Computed values

| Compound | Space group | System | Functional | Remark | Calculated E$_{LUMO}$ − E$_{HOMO}$ [eV] |
|---|---|---|---|---|---|
| trigonal Te | P3121 | As substituting for Te, under +1.2% of biaxial strain in the (0001) plane, 1 in 27 | PBE+D3(BJ) | - | 0.000 |
| In3GaN4 | P-42m | Pb substituting for In (site 2 of 2), under +0.75% of biaxial strain in the (001) plane, 16.7% Pb | DFT-PBEsol | - | 0.000 |
| CuFeMn2O6 | R3 | neutral O vacancy (3-fold site), 40-atom cell | DFT-r2SCAN | - | 0.000 |
| Cu$_{4}$NH | No. 111 | neutral missing hydrogen atom, under +1.2% of biaxial strain in the (001) plane, 24-atom cell | HSEsol | doubtful: the step to a band edge, which was taken from another method's bands, may not hold here | 0.000 |